Simulation summary

- Sn2Si2Ge (space group Cm): LDA (remark: doubtful: it includes the strain energy of another functional's geometry) alloy formation enthalpy from the C2/m parent compounds Sn2Si3 and Sn2Ge3 5.295 meV per atom